Q: What does r²SCAN+rVV10 give for orthorhombic Br1 Co1 Se1 in No. 59?
A: The ρ$_{calc}$ is 5.76 g/cm3, the atomization energy per atom is 3.46 eV per atom and the Fermi-level density of states is 0.176 per eV per atom.

Task: estimate the r²SCAN result for zabuyelite (Li$_{2}$CO$_{3}$) in No. 15.
Answer: ρ$_{calc}$ 2.12 g/cm3, energy relative to the most stable decomposition products -230 meV/atom and atomization energy per atom 5.24 eV per atom
Experimentally, it has a density of 2.11 g/cm³ (monoclinic).

Task: estimate the GGA-PBEsol result for monoclinic Ag1 Li5 in No. 12.
Answer: ρ$_{calc}$ 2.29 g/cm3, energy relative to the most stable decomposition products 1 meV/atom and Fermi-level density of states 0.42 per eV per atom

Q: What does GGA-PBEsol give for orthorhombic B4 Mn2 W1 in No. 71?
A: The ρ$_{calc}$ is 9.60 g/cm3, the energy relative to the most stable decomposition products is 15 meV/atom and the Fermi-level density of states is 0.32 per eV per atom.

Task: estimate the r²SCAN+rVV10 result for tetragonal Dy1 Li1 O1 Se1 in No. 129.
Answer: ρ$_{calc}$ 6.59 g/cm3 and energy relative to the most stable decomposition products 18 meV/atom

Q: What does r²SCAN give for orthorhombic Ni3 Sn5 Y2 in No. 36?
A: The ρ$_{calc}$ is 7.86 g/cm3, the energy relative to the most stable decomposition products is 41 meV/atom, the atomization energy per atom is 4.33 eV per atom and the Fermi-level density of states is 0.37 per eV per atom.

Q: What does r²SCAN give for orthorhombic Co2 Ni3 Th1 in No. 65?
A: The ρ$_{calc}$ is 10.45 g/cm3, the energy relative to the most stable decomposition products is 18 meV/atom, the atomization energy per atom is 5.13 eV per atom and the Fermi-level density of states is 0.81 per eV per atom.

Task: estimate the r²SCAN+U result for NiTa2O6 in P42/mnm.
Answer: ρ$_{calc}$ 8.41 g/cm3 and energy relative to the most stable decomposition products -35 meV/atom

Q: What does r²SCAN give for rhombohedral Ca2 Rh1 Zn6 in No. 166?
A: The ρ$_{calc}$ is 6.01 g/cm3, the energy relative to the most stable decomposition products is 30 meV/atom, the atomization energy per atom is 2.39 eV per atom and the Fermi-level density of states is 0.44 per eV per atom.

Q: What does r²SCAN+rVV10 give for hexagonal Al2 Ba1 Zn3 in No. 191?
A: The ρ$_{calc}$ is 5.34 g/cm3, the energy relative to the most stable decomposition products is 113 meV/atom, the atomization energy per atom is 2.62 eV per atom and the Fermi-level density of states is 0.30 per eV per atom.

Q: What does r²SCAN give for trigonal N1 Zr6 in No. 162?
A: The ρ$_{calc}$ is 6.43 g/cm3, the energy relative to the most stable decomposition products is 19 meV/atom, the atomization energy per atom is 6.13 eV per atom and the Fermi-level density of states is 0.84 per eV per atom.

Task: estimate the r²SCAN result for cubic O2 Po1 in No. 225.
Answer: ρ$_{calc}$ 9.87 g/cm3, energy relative to the most stable decomposition products 73 meV/atom and atomization energy per atom 3.63 eV per atom
Experiment gives it a density of 8.9 g/cm³ (cubic, 298 K).